DFT results

Q: What does BEEF-vdW give for Au3Mg intermetallic (I4/mmm)?
A: The density of states within about 0.2 eV of the Fermi level is 0.297 states/eV per atom and the mean Fermi velocity is 12.34 10⁵ m/s.